Calculated properties

Compound; Symmetry; System; Method; Remark; Result
the aqueous cleavage of the Ge-H bond of Ge(GeH3)3-H (a cluster model of germanium) by HF with H3O⁺; -; 3 further explicit waters, etchant at 1 mol/L, its parts already together, direct path with no adduct; LC-ωPBE-D3(BJ)/SMD//B3LYP-D4; "this method missed its lab check; ωB97M-V's barriers for Ge and SiGe are far above those from measured etch rates"; "Gibbs free energy barrier at 25 °C (largest rise from the reactants or any preceding minimum) 136.2 kJ/mol; log10 of the reaction rate per bond in 1/s from the Eyring equation at 25 °C with the preassociated etchant complex at 1 M -11.1"
bare Cu(100); -; ordered monolayer of the thiol C11H22S (R-SH → RS* + ½ H2, R = undec-10-enyl); BEEF-vdW on rev-vdW-DF2 geometries; "not checked against measurements; without the metal adatoms that real thiolates bind; a small difference, which magnifies errors"; "incremental reaction energy per added molecule (3.94 → 4.51 nm⁻², negative if exothermic) -1.9 eV; incremental reaction energy per added molecule (4.51 → 5.26 nm⁻², negative if exothermic) -0.6 eV"
NH-terminated TiN(111) with NH at every N site of the next layer; -; "reaction N-TiBr3* + NH3 → N-TiBr2(NH2)* + HBr (co-reactant's ligand exchange; following N-H* + TiBr4 → N-TiBr3* + HBr; the grafted Ti is bonded to one N and two NH of the surface), 0.93 nm² cell"; transition-state theory on RPBE//r²SCAN+rVV10; "r2SCAN+rVV10 missed its lab check on barriers; a higher saddle may lie on the way; a lower path may exist"; "base-10 logarithm of the rate constant (s⁻¹) at 300 °C, with the adsorbed state as the initial state -0.5; base-10 logarithm of the rate constant (s⁻¹) at 400 °C, with the adsorbed state as the initial state 1.4"
wurtzite AlN; P63mc; Ge on Al's site next to Mg on Al's site, charge -1, spin 1/2, about C1 symmetry, nucleus: N with 3 Al at 1.86 to 1.88 Å and 1 Ge at 1.99 Å, 1.99 Å from the atom with the most spin; HSE06 hybrid DFT; this charge is never the stable one; "principal component of A(¹⁴N) with the smallest absolute value 67.8 MHz; intermediate-magnitude principal value of the ¹⁴N hyperfine tensor 68.0 MHz; ¹⁴N HFC tensor principal value of greatest magnitude 87.6 MHz; core polarisation term of the ¹⁴N isotropic HFCC -5.38 MHz"
GaP; -; H–Cd complex (H_{i}–Cd_{Ga}), in its lowest form at each charge; DD-r²SCAN; "the pair may not be bound; not checked against measurements"; "defect relaxation volume in charge state -2 at E_F = E_VBM 12.6 Å^3; charge-state -2 relaxation volume, Fermi level pinned to the conduction band edge 18.3 Å^3; (dE_f/dε_∥)_min over orientations, (001) biaxial strain, tension positive, q = -2, E_F = E_VBM -83 meV/%; max. slope of formation energy vs. (001) biaxial tensile strain across orientational variants of the defect, q = -2, E_F = VBM -81 meV/%; strain derivative of the defect formation energy for uniaxial stress along [110] (tensile strain positive), charge state -2, E_F at the VBM, minimum over defect orientations -49 meV/%; max. dE_f/dε over orientations (uniaxial stress ∥ [110], tensile ε > 0, q = -2, E_F = E_VBM) -33 meV/%"
GaN:Sn (P63mc, [Sn] = 1.2×10²¹ cm⁻³, 2.78% of N sites); -; periodic array of neutral dopants, at the undoped r2SCAN lattice, no spin-orbit coupling; TASK on r²SCAN geometries; not checked against measurements; "calculated first moment of the majority-spin Sn p-derived in-gap band, measured from the VBM 1.42 eV; calculated lower band edge of the majority-spin Sn p defect band within the gap, above E_V 1.01 eV; calculated E_top of the majority-spin Sn p gap level − E_VBM 1.87 eV; occupancy of the majority-spin Sn p level in the band gap 100 %; majority-spin Sn p gap-level weight on Sn 34 %"
Ti; P63/mmc, No. 194; Zn substituting for Ti at the unstable stacking fault for 1/3[-12-10] slip on (10-10); r2SCAN meta-GGA; "not checked against measurements; this method probably overstates the magnetism"; "E_seg at the site nearest the fault plane, negative for binding 0.173 eV; E_seg at the most stable site near the fault, negative for binding -0.197 eV"
corundum (Al2O3); -; vacancy–Mg complex (V_{O}–Mg_{Al}), net spin 1 μB at charge 0 and 0 μB at charge -1; HISS; such values missed their lab check; "energy released on relaxing charge state 0 from the equilibrium geometry of charge state -1 to its own 1.73 eV; Huang–Rhys factor for lattice relaxation after the charge-state change -1 → 0, evaluated in charge state 0 26; effective phonon frequency ħΩ for charge state 0 in the 0/-1 configuration coordinate diagram 60 meV; energy released on relaxing charge state -1 from the equilibrium geometry of charge state 0 to its own 1.67 eV; Huang–Rhys factor for lattice relaxation after the charge-state change 0 → -1, evaluated in charge state -1 25; effective phonon frequency ħΩ for charge state -1 in the 0/-1 configuration coordinate diagram 59 meV"